Calculated properties

CrNi6Rh (space group Fmmm) / r²SCAN / d ln M/d ln V: 1.63 / bulk modulus: 198 GPa
PmCrWO$_6$ (space group P-31c, No. 163) / HSE (remark: 4f moments left out) / max. abs. magnetic moment per Cr atom (within atomic spheres): 2.45 μ_B